Relaxed structures from a DFT study of a single Ir adatom at a B step (with a triangular microfacet), with Co in every second site of its edge, of Ir(111)

They can include metastable forms and reference structures, such as a clean host or a free molecule. Learned potentials proposed many of the starting structures, and made any amorphous part.

A clean slab (Co2Ir94), relaxed in r2SCAN+rVV10 with the first 48 atoms held:
96
Lattice="10.8442 0 0 0 12.7159 0 0 0 24.9" pbc="T T F"
Ir 0 4.624 2
Ir 2.711 4.624 2
Ir 5.422 4.624 2
Ir 8.133 4.624 2
Ir 1.355 6.936 2.409
Ir 4.066 6.936 2.409
Ir 6.777 6.936 2.409
Ir 9.489 6.936 2.409
Ir 0 9.248 2.817
Ir 2.711 9.248 2.817
Ir 5.422 9.248 2.817
Ir 8.133 9.248 2.817
Ir 1.355 11.56 3.226
Ir 4.066 11.56 3.226
Ir 6.777 11.56 3.226
Ir 9.489 11.56 3.226
Ir 0 1.156 3.635
Ir 2.711 1.156 3.635
Ir 5.422 1.156 3.635
Ir 8.133 1.156 3.635
Ir 1.355 3.468 4.043
Ir 4.066 3.468 4.043
Ir 6.777 3.468 4.043
Ir 9.489 3.468 4.043
Ir 0 5.78 4.452
Ir 2.711 5.78 4.452
Ir 5.422 5.78 4.452
Ir 8.133 5.78 4.452
Ir 1.355 8.092 4.861
Ir 4.066 8.092 4.861
Ir 6.777 8.092 4.861
Ir 9.489 8.092 4.861
Ir 0 10.404 5.27
Ir 2.711 10.404 5.27
Ir 5.422 10.404 5.27
Ir 8.133 10.404 5.27
Ir 1.355 0 5.678
Ir 4.066 0 5.678
Ir 6.777 0 5.678
Ir 9.489 0 5.678
Ir 0 2.312 6.087
Ir 2.711 2.312 6.087
Ir 5.422 2.312 6.087
Ir 8.133 2.312 6.087
Ir 1.355 4.624 6.496
Ir 4.066 4.624 6.496
Ir 6.777 4.624 6.496
Ir 9.489 4.624 6.496
Ir 2.712 6.928 6.874
Ir 5.421 6.928 6.874
Ir 8.134 6.928 6.874
Ir 10.843 6.928 6.874
Ir 1.355 9.232 7.297
Ir 4.066 9.232 7.303
Ir 6.777 9.232 7.297
Ir 9.489 9.232 7.303
Ir 2.713 11.553 7.687
Ir 5.42 11.553 7.687
Ir 8.135 11.554 7.687
Ir 10.842 11.554 7.687
Ir 1.355 1.135 8.11
Ir 4.066 1.147 8.122
Ir 6.777 1.135 8.11
Ir 9.489 1.147 8.122
Ir 2.712 3.441 8.496
Ir 5.42 3.441 8.496
Ir 8.134 3.441 8.496
Ir 10.843 3.441 8.496
Ir 1.355 5.78 8.914
Ir 4.066 5.778 8.909
Ir 6.777 5.78 8.914
Ir 9.489 5.778 8.909
Ir 2.713 8.127 9.413
Ir 5.42 8.127 9.413
Ir 8.135 8.127 9.413
Ir 10.842 8.127 9.413
Ir 1.355 10.44 9.71
Ir 4.066 10.417 9.702
Ir 6.777 10.44 9.71
Ir 9.489 10.416 9.703
Ir 0.004 12.714 10.11
Ir 2.707 12.714 10.11
Ir 5.426 12.714 10.11
Ir 8.129 12.714 10.11
Ir 1.355 2.303 10.505
Ir 4.066 2.328 10.514
Ir 6.777 2.303 10.505
Ir 9.489 2.328 10.514
Ir 0.008 4.594 10.894
Ir 2.703 4.594 10.894
Ir 5.43 4.594 10.894
Ir 8.125 4.594 10.894
Ir 1.355 6.812 11.245
Co 4.066 6.806 11.202
Ir 6.778 6.812 11.245
Co 9.489 6.806 11.202

A clean slab (Co2Ir94), relaxed in PBEsol with the first 48 atoms held:
96
Lattice="10.834 0 0 0 12.704 0 0 0 24.8766" pbc="T T F"
Ir 0 4.62 1.998
Ir 2.708 4.62 1.998
Ir 5.417 4.62 1.998
Ir 8.125 4.62 1.998
Ir 1.354 6.929 2.406
Ir 4.063 6.929 2.406
Ir 6.771 6.929 2.406
Ir 9.48 6.929 2.406
Ir 0 9.239 2.815
Ir 2.708 9.239 2.815
Ir 5.417 9.239 2.815
Ir 8.125 9.239 2.815
Ir 1.354 11.549 3.223
Ir 4.063 11.549 3.223
Ir 6.771 11.549 3.223
Ir 9.48 11.549 3.223
Ir 0 1.155 3.631
Ir 2.708 1.155 3.631
Ir 5.417 1.155 3.631
Ir 8.125 1.155 3.631
Ir 1.354 3.465 4.04
Ir 4.063 3.465 4.04
Ir 6.771 3.465 4.04
Ir 9.48 3.465 4.04
Ir 0 5.775 4.448
Ir 2.708 5.775 4.448
Ir 5.417 5.775 4.448
Ir 8.125 5.775 4.448
Ir 1.354 8.084 4.856
Ir 4.063 8.084 4.856
Ir 6.771 8.084 4.856
Ir 9.48 8.084 4.856
Ir 0 10.394 5.265
Ir 2.708 10.394 5.265
Ir 5.417 10.394 5.265
Ir 8.125 10.394 5.265
Ir 1.354 0 5.673
Ir 4.063 0 5.673
Ir 6.771 0 5.673
Ir 9.48 0 5.673
Ir 0 2.31 6.081
Ir 2.708 2.31 6.081
Ir 5.417 2.31 6.081
Ir 8.125 2.31 6.081
Ir 1.354 4.62 6.49
Ir 4.063 4.62 6.49
Ir 6.771 4.62 6.49
Ir 9.48 4.62 6.49
Ir 2.709 6.923 6.867
Ir 5.416 6.923 6.867
Ir 8.126 6.923 6.867
Ir 10.833 6.923 6.867
Ir 1.354 9.224 7.293
Ir 4.063 9.225 7.297
Ir 6.771 9.224 7.293
Ir 9.48 9.225 7.297
Ir -0.001 11.544 7.68
Ir 2.709 11.544 7.68
Ir 5.416 11.544 7.68
Ir 8.126 11.544 7.68
Ir 1.354 1.138 8.103
Ir 4.063 1.145 8.111
Ir 6.771 1.138 8.103
Ir 9.48 1.145 8.111
Ir 2.709 3.438 8.487
Ir 5.416 3.438 8.487
Ir 8.126 3.438 8.487
Ir 10.833 3.438 8.487
Ir 1.354 5.771 8.893
Ir 4.063 5.774 8.901
Ir 6.771 5.771 8.893
Ir 9.48 5.774 8.901
Ir 2.717 8.117 9.41
Ir 5.408 8.117 9.41
Ir 8.134 8.117 9.41
Ir 10.825 8.117 9.41
Ir 1.354 10.426 9.698
Ir 4.063 10.414 9.694
Ir 6.771 10.426 9.698
Ir 9.48 10.414 9.694
Ir 0.003 0.001 10.099
Ir 2.705 0.001 10.099
Ir 5.42 0.001 10.099
Ir 8.122 0.001 10.099
Ir 1.354 2.307 10.494
Ir 4.063 2.323 10.501
Ir 6.771 2.307 10.494
Ir 9.48 2.323 10.501
Ir 2.712 4.599 10.881
Ir 5.413 4.599 10.881
Ir 8.129 4.599 10.881
Ir 10.83 4.599 10.881
Ir 1.354 6.8 11.227
Co 4.063 6.78 11.162
Ir 6.771 6.8 11.227
Co 9.48 6.78 11.162

A clean slab (Co2Ir94), relaxed in RPBE with the first 48 atoms held:
96
Lattice="10.9924 0 0 0 12.8898 0 0 0 25.2404" pbc="T T F"
Ir 0 4.687 2.027
Ir 2.748 4.687 2.027
Ir 5.496 4.687 2.027
Ir 8.244 4.687 2.027
Ir 1.374 7.031 2.442
Ir 4.122 7.031 2.442
Ir 6.87 7.031 2.442
Ir 9.618 7.031 2.442
Ir 0 9.374 2.856
Ir 2.748 9.374 2.856
Ir 5.496 9.374 2.856
Ir 8.244 9.374 2.856
Ir 1.374 11.718 3.27
Ir 4.122 11.718 3.27
Ir 6.87 11.718 3.27
Ir 9.618 11.718 3.27
Ir 0 1.172 3.685
Ir 2.748 1.172 3.685
Ir 5.496 1.172 3.685
Ir 8.244 1.172 3.685
Ir 1.374 3.515 4.099
Ir 4.122 3.515 4.099
Ir 6.87 3.515 4.099
Ir 9.618 3.515 4.099
Ir 0 5.859 4.513
Ir 2.748 5.859 4.513
Ir 5.496 5.859 4.513
Ir 8.244 5.859 4.513
Ir 1.374 8.203 4.927
Ir 4.122 8.203 4.927
Ir 6.87 8.203 4.927
Ir 9.618 8.203 4.927
Ir 0 10.546 5.342
Ir 2.748 10.546 5.342
Ir 5.496 10.546 5.342
Ir 8.244 10.546 5.342
Ir 1.374 0 5.756
Ir 4.122 0 5.756
Ir 6.87 0 5.756
Ir 9.618 0 5.756
Ir 0 2.344 6.17
Ir 2.748 2.344 6.17
Ir 5.496 2.344 6.17
Ir 8.244 2.344 6.17
Ir 1.374 4.687 6.585
Ir 4.122 4.687 6.585
Ir 6.87 4.687 6.585
Ir 9.618 4.687 6.585
Ir 2.749 7.022 6.964
Ir 5.495 7.022 6.964
Ir 8.245 7.022 6.964
Ir 10.991 7.022 6.964
Ir 1.374 9.358 7.395
Ir 4.122 9.357 7.401
Ir 6.87 9.358 7.395
Ir 9.618 9.357 7.401
Ir 2.749 11.713 7.787
Ir 5.495 11.713 7.787
Ir 8.245 11.713 7.787
Ir 10.991 11.713 7.787
Ir 1.374 1.154 8.218
Ir 4.122 1.163 8.228
Ir 6.87 1.154 8.218
Ir 9.618 1.163 8.228
Ir 2.749 3.488 8.608
Ir 5.495 3.488 8.608
Ir 8.246 3.488 8.608
Ir 10.991 3.488 8.608
Ir 1.374 5.858 9.026
Ir 4.122 5.859 9.029
Ir 6.87 5.858 9.026
Ir 9.618 5.859 9.029
Ir 2.753 8.241 9.548
Ir 5.49 8.241 9.548
Ir 8.25 8.241 9.548
Ir 10.987 8.241 9.548
Ir 1.374 10.583 9.836
Ir 4.122 10.565 9.831
Ir 6.87 10.583 9.836
Ir 9.618 10.565 9.831
Ir 0.004 12.888 10.245
Ir 2.744 12.888 10.245
Ir 5.5 12.888 10.245
Ir 8.24 12.888 10.245
Ir 1.374 2.335 10.645
Ir 6.87 2.335 10.645
Ir 4.122 2.359 10.654
Ir 9.618 2.359 10.654
Ir 0.002 4.657 11.04
Ir 2.746 4.657 11.04
Ir 5.498 4.657 11.04
Ir 8.242 4.657 11.04
Co 4.122 6.887 11.346
Co 9.618 6.887 11.345
Ir 1.374 6.897 11.395
Ir 6.87 6.897 11.395
